When gaseous Si(GeH3)(NMe2)3 (name: tris(dimethylamino)(germyl)silane) is calculated with G0W0@ωB97X-D3(BJ)//ωB97X-D3(BJ), the electron binding energy of occupied level 1, numbered downward from the highest with degenerate levels taken together is 8.0 eV, the electron binding energy of occupied level 2, numbered downward from the highest with degenerate levels taken together is 8.7 eV, the electron binding energy of occupied level 3, numbered downward from the highest with degenerate levels taken together is 10.3 eV, the electron binding energy of occupied level 4, numbered downward from the highest with degenerate levels taken together is 11.6 eV, the electron binding energy of occupied level 5, numbered downward from the highest with degenerate levels taken together is 12.3 eV and the electron binding energy of occupied level 6, numbered downward from the highest with degenerate levels taken together is 13.1 eV.

When gaseous AsH2 (name: arsenic dihydride) is calculated with G0W0@ωB97X-D3(BJ)//ωB97X-D3(BJ) (remark: not checked against measurements), the electron binding energy of occupied level 1, numbered downward from the highest with degenerate levels taken together is 9.4 eV, the electron binding energy of occupied level 2, numbered downward from the highest with degenerate levels taken together is 10.9 eV, the electron binding energy of occupied level 3, numbered downward from the highest with degenerate levels taken together is 11.4 eV, the electron binding energy of occupied level 4, numbered downward from the highest with degenerate levels taken together is 13.1 eV, the electron binding energy of occupied level 5, numbered downward from the highest with degenerate levels taken together is 19.6 eV and the electron binding energy of occupied level 6, numbered downward from the highest with degenerate levels taken together is 20.6 eV.

When gaseous MeCp (name: methylcyclopentadienyl radical) is calculated with G0W0@ωB97X-D3(BJ)//ωB97X-D3(BJ) (remark: not checked against measurements), the electron binding energy of occupied level 1, numbered downward from the highest with degenerate levels taken together is 8.3 eV, the electron binding energy of occupied level 2, numbered downward from the highest with degenerate levels taken together is 8.4 eV, the electron binding energy of occupied level 3, numbered downward from the highest with degenerate levels taken together is 11.8 eV, the electron binding energy of occupied level 4, numbered downward from the highest with degenerate levels taken together is 12.5 eV, the electron binding energy of occupied level 5, numbered downward from the highest with degenerate levels taken together is 12.7 eV and the electron binding energy of occupied level 6, numbered downward from the highest with degenerate levels taken together is 12.9 eV.

We ran G0W0@ωB97X-D3(BJ)//ωB97X-D3(BJ) on gaseous Pt(MeCp)Me (name: methyl(methylcyclopentadienyl)platinum) (remark: not checked against measurements; a ground state's spin is unsure) and found that its electron binding energy of occupied level 1, numbered downward from the highest with degenerate levels taken together is 7.4 eV, its electron binding energy of occupied level 2, numbered downward from the highest with degenerate levels taken together is 8.2 eV, its electron binding energy of occupied level 3, numbered downward from the highest with degenerate levels taken together is 8.6 eV, its electron binding energy of occupied level 4, numbered downward from the highest with degenerate levels taken together is 9.0 eV, its electron binding energy of occupied level 5, numbered downward from the highest with degenerate levels taken together is 9.6 eV and its electron binding energy of occupied level 6, numbered downward from the highest with degenerate levels taken together is 10.0 eV.

When gaseous Hf(SH)2 (name: bis(sulfanyl)hafnium) is calculated with G0W0@ωB97X-D3(BJ)//ωB97X-D3(BJ) (remark: not checked against measurements), the electron binding energy of occupied level 1, numbered downward from the highest with degenerate levels taken together is 7.4 eV, the electron binding energy of occupied level 2, numbered downward from the highest with degenerate levels taken together is 10.1 eV, the electron binding energy of occupied level 3, numbered downward from the highest with degenerate levels taken together is 10.5 eV, the electron binding energy of occupied level 4, numbered downward from the highest with degenerate levels taken together is 10.5 eV, the electron binding energy of occupied level 5, numbered downward from the highest with degenerate levels taken together is 11.9 eV and the electron binding energy of occupied level 6, numbered downward from the highest with degenerate levels taken together is 14.2 eV.

When gaseous WOF2 (name: difluorooxotungsten) is calculated with G0W0@ωB97X-D3(BJ)//ωB97X-D3(BJ) (remark: not checked against measurements), the electron binding energy of occupied level 1, numbered downward from the highest with degenerate levels taken together is 9.0 eV, the electron binding energy of occupied level 2, numbered downward from the highest with degenerate levels taken together is 13.6 eV, the electron binding energy of occupied level 3, numbered downward from the highest with degenerate levels taken together is 14.0 eV, the electron binding energy of occupied level 4, numbered downward from the highest with degenerate levels taken together is 14.2 eV, the electron binding energy of occupied level 5, numbered downward from the highest with degenerate levels taken together is 16.3 eV and the electron binding energy of occupied level 6, numbered downward from the highest with degenerate levels taken together is 16.7 eV.

When gaseous PI3 (name: phosphorus triiodide) is calculated with G0W0@ωB97X-D3(BJ)//ωB97X-D3(BJ), the electron binding energy of occupied level 1, numbered downward from the highest with degenerate levels taken together is 9.2 eV, the electron binding energy of occupied level 2, numbered downward from the highest with degenerate levels taken together is 9.5 eV, the electron binding energy of occupied level 3, numbered downward from the highest with degenerate levels taken together is 9.7 eV, the electron binding energy of occupied level 4, numbered downward from the highest with degenerate levels taken together is 10.6 eV, the electron binding energy of occupied level 5, numbered downward from the highest with degenerate levels taken together is 12.2 eV and the electron binding energy of occupied level 6, numbered downward from the highest with degenerate levels taken together is 13.0 eV.

We ran G0W0@ωB97X-D3(BJ)//ωB97X-D3(BJ) on gaseous SiH2(NHMe2) (name: (dimethylamine)dihydridosilicon) and found that its electron binding energy of occupied level 1, numbered downward from the highest with degenerate levels taken together is 7.4 eV, its electron binding energy of occupied level 2, numbered downward from the highest with degenerate levels taken together is 10.7 eV, its electron binding energy of occupied level 3, numbered downward from the highest with degenerate levels taken together is 11.8 eV, its electron binding energy of occupied level 4, numbered downward from the highest with degenerate levels taken together is 14.4 eV, its electron binding energy of occupied level 5, numbered downward from the highest with degenerate levels taken together is 15.1 eV and its electron binding energy of occupied level 6, numbered downward from the highest with degenerate levels taken together is 15.2 eV.

We ran G0W0@ωB97X-D3(BJ)//ωB97X-D3(BJ) on gaseous ZrCl3(hmds) (name: (bis(trimethylsilyl)amido)trichlorozirconium) (remark: not checked against measurements) and found that its electron binding energy of occupied level 1, numbered downward from the highest with degenerate levels taken together is 9.8 eV, its electron binding energy of occupied level 2, numbered downward from the highest with degenerate levels taken together is 10.7 eV, its electron binding energy of occupied level 3, numbered downward from the highest with degenerate levels taken together is 11.1 eV, its electron binding energy of occupied level 4, numbered downward from the highest with degenerate levels taken together is 11.2 eV, its electron binding energy of occupied level 5, numbered downward from the highest with degenerate levels taken together is 11.4 eV and its electron binding energy of occupied level 6, numbered downward from the highest with degenerate levels taken together is 11.6 eV.

When gaseous AsMe2(NiPr2) (name: (diisopropylamino)dimethylarsine) is calculated with G0W0@ωB97X-D3(BJ)//ωB97X-D3(BJ), the electron binding energy of occupied level 1, numbered downward from the highest with degenerate levels taken together is 7.8 eV, the electron binding energy of occupied level 2, numbered downward from the highest with degenerate levels taken together is 8.6 eV, the electron binding energy of occupied level 3, numbered downward from the highest with degenerate levels taken together is 11.0 eV, the electron binding energy of occupied level 4, numbered downward from the highest with degenerate levels taken together is 11.2 eV, the electron binding energy of occupied level 5, numbered downward from the highest with degenerate levels taken together is 11.9 eV and the electron binding energy of occupied level 6, numbered downward from the highest with degenerate levels taken together is 12.7 eV.

We ran G0W0@ωB97X-D3(BJ)//ωB97X-D3(BJ) on gaseous Nb(NH2)3 (name: triamidoniobium) (remark: not checked against measurements) and found that its electron binding energy of occupied level 1, numbered downward from the highest with degenerate levels taken together is 6.6 eV, its electron binding energy of occupied level 2, numbered downward from the highest with degenerate levels taken together is 9.1 eV, its electron binding energy of occupied level 3, numbered downward from the highest with degenerate levels taken together is 9.4 eV, its electron binding energy of occupied level 4, numbered downward from the highest with degenerate levels taken together is 10.1 eV, its electron binding energy of occupied level 5, numbered downward from the highest with degenerate levels taken together is 12.5 eV and its electron binding energy of occupied level 6, numbered downward from the highest with degenerate levels taken together is 13.3 eV.

We ran G0W0@ωB97X-D3(BJ)//ωB97X-D3(BJ) on gaseous ReO(OMe) (name: methoxooxorhenium) (remark: not checked against measurements) and found that its electron binding energy of occupied level 1, numbered downward from the highest with degenerate levels taken together is 7.7 eV, its electron binding energy of occupied level 2, numbered downward from the highest with degenerate levels taken together is 9.0 eV, its electron binding energy of occupied level 3, numbered downward from the highest with degenerate levels taken together is 9.7 eV, its electron binding energy of occupied level 4, numbered downward from the highest with degenerate levels taken together is 12.1 eV, its electron binding energy of occupied level 5, numbered downward from the highest with degenerate levels taken together is 12.3 eV and its electron binding energy of occupied level 6, numbered downward from the highest with degenerate levels taken together is 12.9 eV.